First-principles data

* tetragonal TiSiC2 in P-4m2, (100) slab, 11.1 Å film: r2SCAN meta-GGA EA 3.8 eV